DFT results

Task: estimate the rigid-ion Morse (force field) result for Ca2Ge3O8 (C2/m) (remark: without LO-TO splitting).
Answer: highest zone-center phonon frequency 877 cm-1